First-principles data

Task: estimate the PET-OMat-S (machine-learned potential) result for TiZnAl (P63/mmc).
Answer: Voigt–Reuss–Hill shear modulus 78.87 GPa, isotropic Young's modulus in the Voigt–Reuss–Hill (VRH) scheme 189.1 GPa, C11 213.9 GPa, C12 62.83 GPa, C13 54.07 GPa and C33 176.9 GPa

Task: estimate the MACE-MPA-0 (machine-learned potential) result for SnGeO4 (I-4).
Answer: Voigt–Reuss–Hill shear modulus 15.33 GPa, isotropic Young's modulus in the Voigt–Reuss–Hill (VRH) scheme 38.31 GPa, C11 54.86 GPa, C12 -1.26 GPa, C13 20.94 GPa and C33 39.05 GPa